Simulation summary

Si2H6 on the 0.25 ML hcp-O (2×2) precovered Ru(0001) surface, coverage 0.99 per nm², reacted: split into 2 × SiH2 (on O and Ru) and 2 × H (on Ru), 2 Si-H and 1 Si-Si bonds opened
functional: r2SCAN+rVV10
remark: not checked against measurements
reactive adsorption energy relative to the gas-phase molecule (negative = exothermic): -5.71 eV

the reaction CNH2* → NH2* + C* on Al-terminated RuAl(100)
functional: RPBE//rev-vdW-DF2
Ea from the adsorbed reactant: 0.62 eV

gaseous TiCl3(O2CH), name: trichloro(formato)titanium
functional: ωB97X-D3(BJ)
center-to-ligand d_min(Ti–Cl): 2.162 angstrom
max. central atom-ligand distance d(Ti-Cl): 2.176 angstrom
center-to-ligand d_min(Ti–O): 2.007 angstrom
max. central atom-ligand distance d(Ti-O): 2.142 angstrom
smallest ∠(Cl–Ti–Cl): 103 °
widest angle at titanium between two Ti–Cl bonds: 113 °

bcc Mo(110)/Mo(110) interface with 35.6 × 10¹⁴ O atoms/cm² between the two sides, listed from the bottom up, close-packed rows parallel
functional: RPBE
remark: the same calculation in r2SCAN missed its lab check; an idealized interface; the parted faces rebuild; a lower structure may exist
lowest work of separation over all cuts: 0.17 J/m^2

gaseous GaC2H9N2 in the saturated vapor over solid Ga2(C2H7N2)2H4 (C2H7N2 has SMILES CN(C)[NH-]), molecular crystal, space group Cc, 2 formula units per primitive cell
functional: PBE0-D4//rev-vdW-DF2
remark: the same calculation in rev-vdW-DF2 missed its lab check on differences between like compounds; melting and decomposition are ignored; this method overstates metal-organics' vapor pressures, on average over tenfold
mol. frac. at temp. where VP is 1 Torr: 9.1e-07

vapor-phase conversion of SiHCl3 and AlH3 into SiH2Cl2 and AlH2Cl by exchange of ligands
functional: r2SCAN-D4//ωB97X-D3(BJ)
remark: not checked against measurements
activation enthalpy ΔH‡ at 298 K for the singlet pathway from isolated reactants: -5.2 kJ mol⁻¹

a-InZnO (In:Zn = 2:1), Zn atom (bonded to 4 O at 1.96 to 2.05 Å), defect-free, quenched sample 2
functional: HSE06 on r2SCAN geometries
remark: such values missed their lab check; a learned potential made the glass
C_Q (e²qQ/h) of ⁶⁷Zn: 9.2 MHz

+2 charged peroxide defect (self-trapped holes) in amorphous InGaZnO4, on atoms within a few Å of an O site at the top of the valence band, originally bonded to Zn at 1.91 Å, In at 2.04 Å, In at 2.10 Å
functional: r2SCAN
remark: a learned potential made the glass; not checked against measurements, and a related check on crystals missed; one site in one model
E_CBM - E(0/+2): 1.37 eV
E(0/+2) - E_VBM: 0.02 eV